Simulation summary

V5Mo2, (100)-oriented film, thickness ≈ 9 Å, indexed as {332} in the underlying cubic cell, Ta substituted for the outermost V by DFT (r2SCAN) -> density of states within about 0.2 eV of the Fermi energy 0.906 states/eV per atom
MgCo4Ge6(001) slab (I-42m), t_film = 12.9 Å by vdW-DF3-opt2 -> density of states within about 0.2 eV of the Fermi energy 0.413 states/eV per atom
BaPtGa3(100) slab (I4mm), t_film = 8.9 Å by DFT-PBEsol (remark: doubtful) -> density of states within about 0.2 eV of the Fermi energy 0.526 states/eV per atom
Nb8Ni(100) slab (I4/mmm), t_film = 19.1 Å by DFT (r2SCAN) -> density of states within about 0.2 eV of the Fermi energy 1.016 states/eV per atom
Pt8Al (I4/mmm), (100) surface, 16.5 Å film by SG4 -> density of states within about 0.2 eV of the Fermi energy 1.078 states/eV per atom
Mg2Rh(10-10) slab (P-62m), t_film = 19.4 Å by HSEsol -> density of states within about 0.2 eV of the Fermi energy 0.270 states/eV per atom
Rh2Ga2Ge(10-10) slab (P-3m1), t_film = 7.2 Å by N12 (remark: doubtful) -> density of states within about 0.2 eV of the Fermi energy 0.509 states/eV per atom
Sc2WBiO8(010) slab (Cmmm), t_film = 10.3 Å by DFT (r2SCAN) -> density of states within about 0.2 eV of the Fermi energy 0.115 states/eV per atom